compound	symmetry	functional	shear elastic modulus [GPa]	E [GPa]
Y2BiO2	I4/mmm	DFT-r2SCAN	36	94